{"compound": "Ba₃Al₅", "space_group": "P6₃/mmc, #194", "method": "r²SCAN", "width of the energy window where the principal components of Re ε differ in sign [eV]": 0.00, "CIE 1976 a,b chroma": 2, "L*": 77, "a* (+ red, − green)": 2, "b*": -2, "plasma energy (minimum over polarisation directions) [eV]": 2.36}
{"compound": "ScNiGa3", "space_group": "Pnma", "method": "r²SCAN", "width of the energy window where the principal components of Re ε differ in sign [eV]": 0.00, "CIE 1976 a,b chroma": 5, "L*": 76.1, "a* (+ red, − green)": 4, "b*": -4, "plasma energy (minimum over polarisation directions) [eV]": 2.40}
{"compound": "Mg₂PdIn₂", "space_group": "I4/mmm, #139", "method": "r²SCAN", "width of the energy window where the principal components of Re ε differ in sign [eV]": 0.00, "CIE 1976 a,b chroma": 3.9, "L*": 94, "a* (+ red, − green)": -1, "b*": 4, "plasma energy (minimum over polarisation directions) [eV]": 7.50}
{"compound": "Ca₃Ni₄Sn₄", "space_group": "I4̄3m, #217", "method": "r²SCAN", "width of the energy window where the principal components of Re ε differ in sign [eV]": 0.00, "CIE 1976 a,b chroma": 3, "L*": 74, "a* (+ red, − green)": 2, "b*": -1, "plasma energy (minimum over polarisation directions) [eV]": 2.70}
{"compound": "Bi₈Te₃", "space_group": "R3̄m, #166", "method": "r2SCAN+D4", "width of the energy window where the principal components of Re ε differ in sign [eV]": 0.00, "CIE 1976 a,b chroma": 5, "L*": 87, "a* (+ red, − green)": -2, "b*": -5, "fraction of incident solar radiation absorbed by a flat surface [%]": 35}
{"compound": "CaLaFeVO₆", "space_group": "Pc, #7", "method": "r²SCAN", "width of the energy window where the principal components of Re ε differ in sign [eV]": 0.00, "CIE 1976 a,b chroma": 5, "L*": 51, "a* (+ red, − green)": -3, "b*": -5, "fraction of incident solar radiation absorbed by a flat surface [%]": 80}
{"compound": "Sc₃ReO", "space_group": "C2/m, #12", "method": "r²SCAN", "width of the energy window where the principal components of Re ε differ in sign [eV]": 0.00, "CIE 1976 a,b chroma": 1, "L*": 73, "a* (+ red, − green)": 0.00, "b*": -1, "plasma energy (minimum over polarisation directions) [eV]": 2.09}
{"compound": "ErFe₂Al", "space_group": "P6₃/mmc, #194", "method": "r²SCAN", "width of the energy window where the principal components of Re ε differ in sign [eV]": 0.00, "CIE 1976 a,b chroma": 3, "L*": 79, "a* (+ red, − green)": 3, "b*": 0.0, "plasma energy (minimum over polarisation directions) [eV]": 1.48}
{"compound": "Zr₂Ir", "space_group": "I4/mcm, #140", "method": "r²SCAN", "width of the energy window where the principal components of Re ε differ in sign [eV]": 0.00, "CIE 1976 a,b chroma": 5, "L*": 79, "a* (+ red, − green)": -3, "b*": 3, "plasma energy (minimum over polarisation directions) [eV]": 3.40}
{"compound": "Pd₁₃Se₂", "space_group": "P1̄, #2", "method": "r²SCAN", "width of the energy window where the principal components of Re ε differ in sign [eV]": 0.00, "CIE 1976 a,b chroma": 4, "L*": 83, "a* (+ red, − green)": 0.00, "b*": 4, "plasma energy (minimum over polarisation directions) [eV]": 2.51}
{"compound": "LaInO", "space_group": "P4/nmm, #129", "method": "r²SCAN", "width of the energy window where the principal components of Re ε differ in sign [eV]": 0.50, "CIE 1976 a,b chroma": 6, "L*": 81.4, "a* (+ red, − green)": -3, "b*": 5, "plasma energy (minimum over polarisation directions) [eV]": 1.26}
{"compound": "Zr₅Al₃N", "space_group": "P6₃/mcm, #193", "method": "r²SCAN", "width of the energy window where the principal components of Re ε differ in sign [eV]": 0.00, "CIE 1976 a,b chroma": 3, "L*": 77, "a* (+ red, − green)": 1, "b*": 3, "plasma energy (minimum over polarisation directions) [eV]": 1.86}
{"compound": "La₄IrSe₃", "space_group": "Cmmm, #65", "method": "r²SCAN", "width of the energy window where the principal components of Re ε differ in sign [eV]": 0.00, "CIE 1976 a,b chroma": 13, "L*": 58, "a* (+ red, − green)": -5, "b*": -12, "plasma energy (minimum over polarisation directions) [eV]": 2.02}
{"compound": "MnRhAs", "space_group": "P6̄2m, #189", "method": "r²SCAN", "width of the energy window where the principal components of Re ε differ in sign [eV]": 0.00, "CIE 1976 a,b chroma": 1, "L*": 75, "a* (+ red, − green)": 1, "b*": 0.0, "plasma energy (minimum over polarisation directions) [eV]": 2.32}
{"compound": "ScMn₂Al₅", "space_group": "I4/mmm, #139", "method": "r²SCAN", "width of the energy window where the principal components of Re ε differ in sign [eV]": 0.00, "CIE 1976 a,b chroma": 4, "L*": 78, "a* (+ red, − green)": 4, "b*": 0.0, "plasma energy (minimum over polarisation directions) [eV]": 1.48}
{"compound": "WC-type HfS", "method": "r²SCAN", "width of the energy window where the principal components of Re ε differ in sign [eV]": 0.00, "CIE 1976 a,b chroma": 4, "L*": 75, "a* (+ red, − green)": 1, "b*": 4, "fraction of incident solar radiation absorbed by a flat surface [%]": 53}
{"compound": "Th7Te12", "space_group": "P-6", "method": "r2SCAN+rVV10", "width of the energy window where the principal components of Re ε differ in sign [eV]": 0.00, "CIE 1976 a,b chroma": 5, "L*": 67, "a* (+ red, − green)": -1, "b*": -4, "plasma energy (minimum over polarisation directions) [eV]": 0.79}
{"compound": "HfTi₃C₄", "space_group": "Pm3̄m, #221", "method": "r²SCAN", "width of the energy window where the principal components of Re ε differ in sign [eV]": 0.00, "CIE 1976 a,b chroma": 1, "L*": 73.8, "a* (+ red, − green)": 0.00, "b*": 1, "plasma energy (minimum over polarisation directions) [eV]": 3.43}
{"compound": "Y5CSe4", "space_group": "R-3m", "method": "r²SCAN", "width of the energy window where the principal components of Re ε differ in sign [eV]": 0.00, "CIE 1976 a,b chroma": 2, "L*": 53, "a* (+ red, − green)": -1, "b*": 1, "plasma energy (minimum over polarisation directions) [eV]": 3.47}
{"compound": "LaGa₂", "space_group": "P6/mmm, #191", "method": "r²SCAN", "width of the energy window where the principal components of Re ε differ in sign [eV]": 0.00, "CIE 1976 a,b chroma": 4, "L*": 71.7, "a* (+ red, − green)": 2, "b*": -4, "plasma energy (minimum over polarisation directions) [eV]": 3.31}
{"compound": "Co₂N", "space_group": "Pnnm, #58", "method": "r²SCAN", "width of the energy window where the principal components of Re ε differ in sign [eV]": 0.00, "CIE 1976 a,b chroma": 4, "L*": 82, "a* (+ red, − green)": 0.00, "b*": 4, "fraction of incident solar radiation absorbed by a flat surface [%]": 39}
{"compound": "211 MAX phase Nb₂AlC", "method": "r²SCAN", "width of the energy window where the principal components of Re ε differ in sign [eV]": 0.00, "CIE 1976 a,b chroma": 6, "L*": 71.8, "a* (+ red, − green)": 6, "b*": -2, "plasma energy (minimum over polarisation directions) [eV]": 2.41}
{"compound": "Ca₆Bi₃O", "space_group": "Cmc2₁, #36", "method": "r2SCAN+rVV10", "width of the energy window where the principal components of Re ε differ in sign [eV]": 0.00, "CIE 1976 a,b chroma": 7, "L*": 65, "a* (+ red, − green)": 0.00, "b*": -7, "plasma energy (minimum over polarisation directions) [eV]": 1.15}
{"compound": "Dy₃Rh₇Si₄", "space_group": "C2/m, #12", "method": "r²SCAN", "width of the energy window where the principal components of Re ε differ in sign [eV]": 0.00, "CIE 1976 a,b chroma": 1, "L*": 79, "a* (+ red, − green)": 1, "b*": 1, "plasma energy (minimum over polarisation directions) [eV]": 1.94}
{"compound": "Ta2Si", "space_group": "I4/mcm", "method": "r²SCAN", "width of the energy window where the principal components of Re ε differ in sign [eV]": 0.00, "CIE 1976 a,b chroma": 1, "L*": 77, "a* (+ red, − green)": -1, "b*": 0.0, "plasma energy (minimum over polarisation directions) [eV]": 3.34}
{"compound": "Tb₃Ni₂Ga₉", "space_group": "Immm, #71", "method": "r²SCAN", "width of the energy window where the principal components of Re ε differ in sign [eV]": 0.00, "CIE 1976 a,b chroma": 2, "L*": 79, "a* (+ red, − green)": 0.00, "b*": 1.9, "plasma energy (minimum over polarisation directions) [eV]": 2.65}
{"compound": "Pr12Ni6Zn", "space_group": "Im-3", "method": "r²SCAN", "width of the energy window where the principal components of Re ε differ in sign [eV]": 0.00, "CIE 1976 a,b chroma": 2, "L*": 79, "a* (+ red, − green)": 1, "b*": 1, "plasma energy (minimum over polarisation directions) [eV]": 2.17}
{"compound": "Ba4GaO", "space_group": "P21/m", "method": "r²SCAN", "width of the energy window where the principal components of Re ε differ in sign [eV]": 0.00, "CIE 1976 a,b chroma": 6, "L*": 72, "a* (+ red, − green)": 1, "b*": 6, "plasma energy (minimum over polarisation directions) [eV]": 1.31}
{"compound": "L21 Pd₂MnAl", "method": "r²SCAN", "width of the energy window where the principal components of Re ε differ in sign [eV]": 0.00, "CIE 1976 a,b chroma": 9.9, "L*": 75, "a* (+ red, − green)": 5, "b*": 8, "plasma energy (minimum over polarisation directions) [eV]": 7.38}
{"compound": "NdNiGa₂", "space_group": "Cmmm, #65", "method": "r2SCAN+rVV10", "width of the energy window where the principal components of Re ε differ in sign [eV]": 0.00, "CIE 1976 a,b chroma": 6, "L*": 73, "a* (+ red, − green)": 0.00, "b*": 6, "plasma energy (minimum over polarisation directions) [eV]": 2.39}
{"compound": "HfTa₃Si₂", "space_group": "Fmm2, #42", "method": "r²SCAN", "width of the energy window where the principal components of Re ε differ in sign [eV]": 0.00, "CIE 1976 a,b chroma": 1, "L*": 76.5, "a* (+ red, − green)": 1, "b*": 1, "plasma energy (minimum over polarisation directions) [eV]": 2.91}
{"compound": "BaIrGa₆", "space_group": "P4/mmm, #123", "method": "r²SCAN", "width of the energy window where the principal components of Re ε differ in sign [eV]": 0.00, "CIE 1976 a,b chroma": 7, "L*": 78.3, "a* (+ red, − green)": 5, "b*": 5, "plasma energy (minimum over polarisation directions) [eV]": 3.55}